{"formula": "InGaZnO4 (amorphous, quench rate = 3 K/ps)", "case": "Ga atom (bonded to 5 O; 3.52 Å from the defect) at an O vacancy (charge 0; the missing O was bonded to 3 In and 1 Zn; nearest metals In at 1.4 Å, In at 2.0 Å, In at 2.7 Å, Zn at 2.7 Å and Ga at 3.1 Å)", "xc": "LAK on r²SCAN geometries", "remark": "such values missed their lab check; a learned potential made the glass; it may ionize in a larger cell; the sign means little, as η is near 1", "⁷¹Ga C_Q [MHz]": 17.3}
{"formula": "S substituting for Cu at the coincidence interface of Al-terminated θ-CuAl2(001) with TiN(001)", "case": "area per solute 0.72 nm², supercell with 1:4 surface cells, rotation angle 0°, in-plane strains in TiN of 0.3% and 0.3%", "xc": "r²SCAN", "remark": "not checked against measurements; an idealized interface, with no sites tried inside the TiN; the solute relaxes over 1 Å off that site", "energy of the solute at its most stable segregation site minus that on a substitutional site in bulk CuAl2 [eV]": -0.70}
{"formula": "an interstitial N2 molecule in amorphous In-Ga-Zn oxide (In:Ga:Zn = 2:1:2)", "case": "at a site beside a void where it rests at charge 0 as an N2 molecule, with N bonded to no metal, and N bonded to Zn at 2.41 Å, Fermi level at the conduction band minimum, against N2 gas", "xc": "HISS", "remark": "a learned potential made the glass; not checked against measurements; without dispersion; one site in one model", "formation energy in charge state 0 [eV]": 1.33}
{"formula": "a-SiO2 with an OH site density of 4.1 sites/nm²", "case": "reaction O-H* + MoCl5 → O-MoCl4* + HCl at a full inhibitor layer of 1,3-diisopropylimidazol-2-ylidene (bound by IiPr + H* → C9H17N2*; 0.7 per nm²), supercell area 1.45 nm², p_gas = 10 Pa", "xc": "transition-state theory on r²SCAN+rVV10", "remark": "not checked against measurements; an unconfirmed saddle; one patch of a glass that a learned potential made; the slab has a lower form; with estimated vibrations", "log10 of the net rate per site in s⁻¹ at 250 °C, ignoring competing reactions": -5.2, "log10 of the net rate per site in s⁻¹ at 400 °C, ignoring competing reactions": -1.1, "log10 of the net rate per site in s⁻¹ at 550 °C, ignoring competing reactions": 0.8}